reaction Ru(EtCp)(dmpd)* → Ru(cyclo[C(CHCH3)CHCHCHCH])(dmpd)* + H* on Ru(0001) precovered with 0.6 (EtCp) per nm², 1.59 nm² cell, dmpd: 2,4-dimethylpentadienyl by RPBE//rev-vdW-DF2 (remark: the reactant is unbound in this method, so this means little) => transition-state energy relative to the adsorbed reactant 0.90 eV
In-Ga-Zn oxide (amorphous, 3:1:2 metal atomic ratio), In atom (neighbours O at 2.10, 2.16, 2.16 and 2.24 Å; nearest metal Zn at 3.01 Å; 2.1 Å from the defect) with the most spin in its sphere at an O vacancy (charge +1; the missing O was bonded to 3 In and 1 Zn; nearest metals Zn at 1.7 Å, In at 2.1 Å, In at 2.4 Å, In at 2.7 Å and In at 3.4 Å) by LAK on r2SCAN geometries (remark: not checked against measurements; a learned potential made the glass; it may ionize in a larger cell; the isotropic part lacks core polarization; this form is never the stable one in HSE06) => isotropic part of the ¹¹⁵In hyperfine tensor 3318 MHz, ¹¹⁵In A-tensor principal value (smallest by absolute value) 3239 MHz, intermediate-magnitude principal value of the ¹¹⁵In hyperfine tensor 3248 MHz, largest-magnitude principal value of the ¹¹⁵In hyperfine tensor 3466 MHz
beta-Si3N4 (space group P6_3/m), P_Si–Ti_Si pair, C1-symmetric defect with net charge 0 by r²SCAN => shortest P–N bond length at the defect 1.583 Å, total magnetic moment (spin contribution) 1 μB
gas-phase dissociative ionization e⁻ + InMe(NH2)2 → InMe(NH2) + NH2⁺ + 2 e⁻ by B2GP-PLYP-D3(BJ)//ωB97X-D3(BJ) (remark: not checked against measurements) => thermochemical threshold Eth(0 K) 14.19 eV